First-principles data

| Crystal | Space group | Theory | Remark | Result |
|---|---|---|---|---|
| Zr5TaN6 | C2/m | r²SCAN | - | daylight transmittance of a 10 nm film 57 %; hyperbolic window width 0.00 eV; mean ε2 over 800–2500 nm (interband only, no Drude term) 11 |
| Pb7SnTe8 | Fm-3m | r²SCAN+rVV10 | - | electric field gradient (EFG) V_zz at tin nuclei 0.00 ×10²¹ V/m² |
| SrIn2NpBr8 | P2/m | r²SCAN+rVV10 shifted to the HSE06 gap | - | 589 nm refractive index for polarization 27° off the c-axis 1.69; principal refractive index at 589 nm (23° from a) 1.80; refractive index n_b at 589 nm 1.97 |
| Sr4SbTe2Br | I4/mmm | r²SCAN+rVV10 shifted to the HSE06 gap | - | theoretical onset–gap separation (E_onset − E_gap) 0.06 eV; direct absorption edge (α = 10 μm⁻¹) 2.60 eV; α_direct at λ = 589 nm 3.8 per μm; photovoltaic efficiency limit of a 0.5 μm film from direct optical transitions 25.9 % |
| C11H17ClO3Pd | P-1 | r²SCAN+rVV10 | - | hole effective mass along the a axis 2.2 m_e |
| La2ScPd4Sb3 | P-4m2 | r²SCAN | - | electric field gradient (EFG) V_zz at lanthanum nuclei -5.38 ×10²¹ V/m²; asymmetry parameter of the electric field gradient at La 0.96; magnitude of e²qQ/h at the La site 26.8 MHz; highest-frequency La NQR line 5.18 MHz; electric field gradient (EFG) V_zz at scandium nuclei 1.61 ×10²¹ V/m²; asymmetry parameter of the electric field gradient at Sc 0.00 |
| AgCu2MnS4 | I-42m | r²SCAN | metallic, and in good metals electrons carry most of the heat | ratio of bulk to shear moduli (K/G) 4.88; longitudinal wave speed c_L 4.47 km/s; S-wave velocity V_S 1.79 km/s; mean sound velocity v_m 2.03 km/s; Debye temperature T_D 227 K; theoretical minimum κ_L 0.63 W/(m K) |
| ScZn2 | Imma | r²SCAN | metallic, and in good metals electrons carry most of the heat | ratio of bulk to shear moduli (K/G) 1.59; longitudinal wave speed c_L 5.30 km/s; S-wave velocity V_S 3.10 km/s; mean sound velocity v_m 3.44 km/s; Debye temperature T_D 398 K; theoretical minimum κ_L 0.96 W/(m K) |
| AgSn3Te4 | I4/mmm | r²SCAN+rVV10 | - | average Bader volume per Ag atom 21.9 Å³; average Bader volume per Sn atom 24.3 Å³; average Bader volume per Te atom 35.2 Å³ |
| tialite (Al2TiO5) | - | HSE06 | - | theoretical direct gap E_g^dir 5.01 eV; theoretical band gap including spin-orbit coupling 4.75 eV |
| Tl2V8O21 | C2/m | r²SCAN | - | average electron effective mass 1.80 m_e |
| RhPtAl | I4mm | r²SCAN | - | DOS(E_F) (with SOC) 0.45 per eV per atom; E_coh with spin-orbit coupling 5.43 eV per atom |